alpha-quartz silica, nearest-neighbor B_Si–Ge_Si pair, net charge -1 e
functional: DFT (r2SCAN)
Bader charge of O (one atom 2.9 Å from the defect's centre): -1.48 e
Bader charge of Si (one atom 3.3 Å from the defect's centre): 3.25 e
Bader charge of Si (mean over 2 atoms 3.6 Å from the defect's centre): 3.25 e
Bader charge of O (one atom 3.6 Å from the defect's centre): -1.63 e
Bader charge of Si (one atom 3.8 Å from the defect's centre): 3.25 e
Bader charge of Si (one atom 3.9 Å from the defect's centre): 3.25 e